Calculated properties

With rev-vdW-DF2, we obtain for CH$_3$C(CH$_2$)OH* + O* -> CH$_3$C(CH)OH* + OH* on Ru (0001) (remark: not checked against measurements) a reaction energy relative to isolated adsorbed species, without coadsorbate interactions of 0.32 eV.
Calculations on the reaction chain-C6* → 2 CCC* on Si-terminated C54-TiSi2(111) (chain-C6: a chain of bare carbon atoms) with optB88-vdW//rev-vdW-DF2 (remark: not checked against measurements; the surface itself rearranges) yield a reaction energy relative to isolated adsorbed species, without coadsorbate interactions of 0.00 eV.
Calculations on the etch step (*O)3Si(CH3) + HF(g) + H2O(g) → (*O)3SiF + CH4(g) + H2O(g) (HF replacing CH3, with H2O as the proton's relay) on amorphous SiO2 with 4.1 Si-CH3 per nm² (at the Si that starts bonded to O at 1.61, O at 1.64, O at 1.66 and C at 1.84 Å, whose 1.84 Å bond breaks, 1.45 nm² cell) with r2SCAN+rVV10 (remark: not checked against measurements; may include the release of crowding strain; one patch of a glass that a learned potential made; one site of one small amorphous model) yield a ΣE(isolated products) − ΣE(isolated reactants) of -1.71 eV, a final-state energy relative to the separated reactants (products still adsorbed) of -2.19 eV and a desorption energy E$_{des}$ of both gas-phase products of 0.48 eV.
With optB88-vdW//rev-vdW-DF2, we obtain for the reaction CHC* → CH* + C* on Al/Sc-terminated Al3Sc(111) (remark: not checked against measurements; an adsorbed atom has sunk below the surface) a reaction energy relative to isolated adsorbed species, without coadsorbate interactions of -0.41 eV.
Calculations on the reaction O-H* + MoCl5 → O-MoCl4* + HCl at a full inhibitor layer of aniline (bound by aniline + OH* → C6H6N* + H2O; 4.5 per nm²), less one molecule per cell, on amorphous Al$_2$O$_3$ surface with an OH density of 7.2 nm⁻² (1.11 nm² of surface per supercell) with HSE06-D3(BJ)//r2SCAN+rVV10 (remark: not checked against measurements; a surface atom is drawn up, over an unknown barrier; one patch of a glass that a learned potential made; the slab has a lower form) yield a ΔE$_{rxn}$ (separated reactants → adsorbed products) of 0.73 eV and a ΔE$_r$ for non-interacting reactants going to non-interacting products of 0.49 eV.
Calculations on the loss of one H atom from adsorbed Ti(CH$_3$)Cl$_3$ to the N/Ti-terminated TiN(100) surface, leaving Ti(CH$_2$)Cl$_3$* and H* with RPBE//rev-vdW-DF2 (remark: this method puts whole depositions too far uphill) yield a reaction energy relative to isolated adsorbed species, without coadsorbate interactions of 0.99 eV.
With r2SCAN+rVV10//rev-vdW-DF2, we obtain for dissociation of adsorbed SiClOC(CH$_3$)(CHC(CH$_3$)(O)) into adsorbed SiOC(CH$_3$)(CHC(CH$_3$)(O)) and an adsorbed Cl atom on the Co/Si-terminated (100) surface of CoSi (remark: not checked against measurements; the slab's lower magnetic state isn't used) a reaction energy relative to isolated adsorbed species, without coadsorbate interactions of 0.32 eV.
With rev-vdW-DF2//r2SCAN+rVV10, we obtain for the ligand transfer F* + SiHCl(CH3)2 → Cl* + SiHF(CH3)2, which hands Cl to a top Zr atom (originally bonded to 5 F and 3 O) on fluorinated monoclinic ZrO$_2$($\bar{1}$11) surface at a F coverage of 18.0 nm⁻² (periodic surface cell, 1.33 nm² in area) (remark: not checked against measurements; the ligand ends on another atom; the starting site has a lower form; the surface is metastable, as it has a lower form) an energy change of reaction, separated reactants to products after desorption of 0.04 eV.
Calculations on the reaction CH2NH* → CH2* + NH* on Al-terminated γ-TiAl(110) with r2SCAN+rVV10//rev-vdW-DF2 (remark: not checked against measurements; the slab's lower magnetic state isn't used) yield a reaction energy relative to isolated adsorbed species, without coadsorbate interactions of -1.47 eV.
Calculations on the reaction CH2NH2* → CHNH2* + H* on Cu(111) with RPBE//rev-vdW-DF2 (remark: not checked against measurements) yield a reaction energy relative to isolated adsorbed species, without coadsorbate interactions of 0.47 eV.
With optB88-vdW//rev-vdW-DF2, we obtain for CCHCHCHCHO* + O* -> CCHCHCHCO* + OH* on Rh (211) (remark: not checked against measurements) a reaction energy relative to isolated adsorbed species, without coadsorbate interactions of -0.41 eV.
Calculations on the reaction CHNH* → CNH* + H* on Mo(111) with r2SCAN+rVV10//rev-vdW-DF2 (remark: not checked against measurements) yield a reaction energy relative to isolated adsorbed species, without coadsorbate interactions of -0.46 eV.
Calculations on the reaction [C2H3O2]* + Mo(MeCp)(CO)2(NO) → [C2H3O2]Mo(MeCp)(CO)(NO)* + CO (Mo(MeCp)(CO)2(NO) = dicarbonyl(methylcyclopentadienyl)(nitrosyl)molybdenum) at a full inhibitor layer of acetic acid (bound by AcOH + NH2* → C2H3O2* + NH3; 4.3 per nm²) on a-Si$_3$N$_4$ with 4.3 NH$_2$/nm² and 4.3 NH/nm² (1.16 nm² of surface per supercell) with ωB97M-V//r2SCAN+rVV10 (remark: not checked against measurements; its edge-sharing tetrahedra may be unusually reactive; one patch of a glass that a learned potential made; the slab has a lower form) yield a ΔE$_{rxn}$ (separated reactants → adsorbed products) of 0.35 eV and a ΔE$_r$ for non-interacting reactants going to non-interacting products of 0.46 eV.
Calculations on the reaction CHNH2* → NH2* + CH* on Ni-terminated δ-Ni2Si(100) (axes b < a < c) with RPBE//rev-vdW-DF2 (remark: not checked against measurements) yield a reaction energy relative to isolated adsorbed species, without coadsorbate interactions of -0.20 eV.
With RPBE//rev-vdW-DF2, we obtain for the reaction CH2CH* → CH2C* + H* on Al-terminated RuAl(100) (remark: not checked against measurements) a reaction energy relative to isolated adsorbed species, without coadsorbate interactions of 0.94 eV.
With r2SCAN+rVV10//rev-vdW-DF2, we obtain for the reaction SiH3SiH2* → SiH3* + SiH2* on Si-terminated TiSi(210) (axes b < c < a) (remark: not checked against measurements) a reaction energy relative to isolated adsorbed species, without coadsorbate interactions of 0.32 eV.
Calculations on SiHCl$_3$(ads) → SiCl$_3$(ads) + H(ads) on MoSi$_2$(112) (tetragonal, Si termination, F precoverage 16.9 nm⁻²) (slab area 1.24 × 10⁻¹⁴ cm² per cell) with r2SCAN+rVV10//rev-vdW-DF2 (remark: not checked against measurements; the surface itself rearranges; the layer rearranges into a higher form than its reference, and a lower one may exist; may include a further rebuilding of the surface) yield a reaction energy relative to isolated adsorbed species, without coadsorbate interactions of 1.08 eV.
Calculations on the reaction Al-O + HF → Al-F + H-O of one molecule with one Al-O bond in amorphous HfAl2O5 (at one 1.74 Å bond picked as typical, with the attacked Al bonded to 4 O, and the leaving O to 3 Al at angles of 111° and 133° to the bond) with r2SCAN+rVV10 (remark: this method missed its lab check on reaction energies; a learned potential made the glass; other bonds change too; the search is unsure in glasses with a metal; the molecule splits at another bond first; the attacked bond doesn't fully break) yield an energy change on reaction, starting from the free gas and the gas-free glass (negative when favoured) of -0.35 eV.
With optB88-vdW//rev-vdW-DF2, we obtain for the elementary step TaHI$_4$(ads) + H(ads) → TaI$_4$(ads) + H$_2$(ads) on the Al-terminated (110) surface of Al$_3$Ta (remark: this method puts whole depositions too far uphill) a reaction energy relative to isolated adsorbed species, without coadsorbate interactions of 0.01 eV.
Calculations on CH$_2$CHCH$_2$* + O* -> CH$_2$CHCH* + OH* on Ni (111) with r2SCAN+rVV10//rev-vdW-DF2 (remark: not checked against measurements) yield a reaction energy relative to isolated adsorbed species, without coadsorbate interactions of 0.05 eV.
Calculations on the etch step *WOCl + *Cl → WOCl2(g) (the W is an adatom, and takes Cl from the terrace) on W(110) at a terrace loading of 5.3 Cl/nm² (periodic surface cell, 1.13 nm² in area) with rev-vdW-DF2//r2SCAN+rVV10 (remark: not checked against measurements; the open-shell product is less sure) yield an energy of reaction with the products at infinite separation of 5.38 eV, a desorption energy of the gaseous reaction product of 4.67 eV and a product desorption energy from the most stable adsorption geometry found of 5.12 eV.
With rev-vdW-DF2//r2SCAN+rVV10, we obtain for the etch step *TaCl4 + *Cl → TaCl5(g) (the Ta is an adatom, and takes Cl from the terrace) on Ta(110) at a terrace loading of 0.8 Cl/nm² (periodic surface cell, 1.23 nm² in area) (remark: not checked against measurements; its electronic state is in doubt; the initial surface has a lower form) a ΔE$_{rxn}$ with the product adsorbed in its lowest-energy form found of 0.59 eV.
Calculations on bromine transfer from adsorbed TaBr$_4$ to the N-terminated ε-TaN(10$\bar{1}$1) surface to form adsorbed TaBr$_3$ with rev-vdW-DF2 (remark: this method puts whole depositions too far uphill) yield a reaction energy relative to isolated adsorbed species, without coadsorbate interactions of -0.76 eV.
Calculations on the reaction Al(N(CH3)2)2Cl* → Al(N(CH3)2)2* + Cl* on Al-terminated θ-CuAl2(001) with r2SCAN+rVV10//rev-vdW-DF2 (remark: this method puts whole depositions too far uphill) yield a reaction energy relative to isolated adsorbed species, without coadsorbate interactions of 0.75 eV.
With r2SCAN+rVV10, we obtain for the reaction Si-H + NH3 → Si-NH2 + H2 of one molecule with one Si-H bond in hydrogenated amorphous silicon nitride (a-SiN:H, 20 at.% H, Si$_{44}$N$_{62}$H$_{26}$ supercell) (attack at Si bearing 1 H and 3 N, leaving H attached to 1 Si, at one 1.49 Å bond selected for a low-energy product) (remark: this method missed its lab check on reaction energies; the glass is a bond-switching model; other bonds change too) a reaction energy ΔE (from the isolated molecule and bare glass, byproduct released as gas, negative if favorable) of -0.93 eV.
Calculations on the reaction SiH$_3$N(CH$_3$)$_2$* → N(CH$_3$)$_2$* + SiH$_3$* on Si-terminated PtSi(011) (axes b < a < c) with RPBE//rev-vdW-DF2 (remark: not checked against measurements) yield a reaction energy relative to isolated adsorbed species, without coadsorbate interactions of -1.00 eV.
With RPBE//rev-vdW-DF2, we obtain for the decomposition of surface-bound CHC(CH)NCH to surface-bound CHCCH and HCN on silicon-terminated CoSi$_2$(111) (remark: not checked against measurements) a reaction energy relative to isolated adsorbed species, without coadsorbate interactions of 0.16 eV.
Calculations on the reaction O-H* + Ru(tmm)(CO)3 → O-Ru(CO)3(tmm·H)* (Ru(tmm)(CO)3 = tricarbonyl(trimethylenemethane)ruthenium) at a full inhibitor layer of aniline (bound by aniline + OH* → C6H6N* + H2O; 2.7 per nm²) on amorphous TiO$_2$ surface with an OH density of 4.1 nm⁻² (1.46 nm² of surface per supercell) with r2SCAN+rVV10 (remark: not checked against measurements; one patch of a glass that a learned potential made; other bonds change too) yield a ΔE$_{rxn}$ (separated reactants → adsorbed products) of -1.20 eV.
Calculations on the reaction Ir(MeCp)(cod)* → Ir(MeCp)* + cod* on Ir(211) (cod: 1,5-cyclooctadiene) with RPBE//rev-vdW-DF2 (remark: this method puts whole depositions too far uphill) yield a reaction energy relative to isolated adsorbed species, without coadsorbate interactions of -2.03 eV.
Calculations on the etch step (*Ge)GeI3 → *GeI + GeI2(g) (GeI2 leaving) on H-terminated Ge(111) (one H per surface Ge atom) (simulation box with 1.25 nm² in-plane area) with HSE06-D3(BJ)//r2SCAN+rVV10 (remark: r2SCAN+rVV10 missed its lab check on desorption) yield a reaction energy (products separated) of 1.27 eV and an energy required to desorb the volatile reaction product of 0.91 eV.
With RPBE//r2SCAN+rVV10, we obtain for the reaction CH3(g) + H* → CH4(g) (abstraction by a radical) at a surface N adatom on GaN(0001)-(2×2):H with N adatoms (slab model with a 1.05 nm² lateral cell) (remark: not checked against measurements) an energy change on going from the separated reactants to the separated products of 0.00 eV, a reaction energy excluding product desorption (separated reactants to adsorbed products) of 0.03 eV and an energy cost of desorbing the gaseous product from the surface of -0.03 eV.
With rev-vdW-DF2//r2SCAN+rVV10, we obtain for the reaction Cl* + H* → HCl(g) (recombinative desorption) with one atom from each of two neighbouring top atoms that aren't dimerised (GeH-Cl and GeH-H) on otherwise H-passivated Si(001)-2×1 surface with Ge as the topmost atomic layer (slab model with a 2.36 nm² lateral cell) (remark: not checked against measurements) an E$_{rxn}$ to fully separated products of 0.42 eV.